Calculated properties

- a-InGaZnO₄, Ga atom (neighbours O at 1.80, 1.88 and 1.90 Å; H at 1.58 Å; nearest metal Zn at 3.23 Å; 1.58 Å from the defect) at an O vacancy holding one H (charge -1; as H on metal; the missing O was bonded to 2 Ga and 1 Zn; nearest metals Zn at 1.6 Å, Ga at 1.8 Å, Ga at 1.9 Å, Zn at 3.2 Å and In at 3.3 Å): r2SCAN meta-GGA (remark: not checked against measurements; a learned potential made the glass; it may ionize in a larger cell; metals trap two of the electrons, and in HSE06 such forms are almost never as stable as charge +1; without the cell's charged background, about 0.2 eV higher per unit of positive charge; with the core hole its sign may differ) initial-state gallium 1s core-electron binding energy minus its mean value in the film without defects 0.09 eV, Ga 1s BE shift (initial state only, same atom, defective minus pristine) -0.01 eV